Crystal, Symmetry, Case, Functional, Remark, Result
TiReSi, P-62m, r2SCAN structure, PBEsol + Boltzmann transport with a constant relaxation time, the same calculation in r2SCAN missed its lab check on Hall coefficients for a constant mean free path; so anisotropic that a polycrystal's value can lie far from the mean, "295 K ordinary Hall coeff. (low field, B along a, − for electrons, + for holes) 8.75 ×10⁻¹⁰ m³/C; low-field ordinary R_H (295 K, H ∥ c) 21.9 ×10⁻¹⁰ m³/C; directional mean of the ordinary Hall coefficient for ω_cτ ≪ 1 at 295 K (R_H < 0 for electrons) 13.1 ×10⁻¹⁰ m³/C"
YRu2Si2, I4/mmm, r2SCAN structure, LAK + Boltzmann transport with a constant mean free path, the same calculation in r2SCAN missed its lab check, "295 K ordinary Hall coeff. (low field, B along a, − for electrons, + for holes) 1.89 ×10⁻¹⁰ m³/C; low-field ordinary R_H (295 K, H ∥ c) 1.24 ×10⁻¹⁰ m³/C; directional mean of the ordinary Hall coefficient for ω_cτ ≪ 1 at 295 K (R_H < 0 for electrons) 1.67 ×10⁻¹⁰ m³/C"
L12 TiRh₃, -, geometry optimized at the r²SCAN level, PBEsol + Boltzmann transport with a constant mean free path, the same calculation in r2SCAN missed its lab check, ordinary Hall coefficient for ω_cτ ≪ 1 at 295 K (R_H < 0 for electrons) 1.25 ×10⁻¹⁰ m³/C
Heusler Au2ZrIn, Fm-3m, r2SCAN structure, PBEsol + Boltzmann transport with a constant relaxation time, the same calculation in r2SCAN missed its lab check on Hall coefficients for a constant mean free path, ordinary Hall coefficient for ω_cτ ≪ 1 at 295 K (R_H < 0 for electrons) -4.25 ×10⁻¹⁰ m³/C